Computed values

crystal & space group & system & functional & distance from the Co atom to its nearest neighbour, O (charge +1) [Å] & displacement of the Co atom from the lattice site (charge +1) [Å] & distance from the Co atom to its nearest neighbour, O (charge 0) [Å] & displacement of the Co atom from the lattice site (charge 0) [Å] \\
\hline
orthorhombic MgZnO2 & Pmc21 & Co atom occupying a Zn lattice site (Co(Zn)), ordered phase of the alloy & HSE & 1.86 & 0.03 & 1.98 & 0.01 \\